Computed values

When BaMg2Ag4Zn in R-3m is calculated with optB88-vdW, the density of states within about 0.2 eV of the Fermi level is 0.428 states/eV per atom.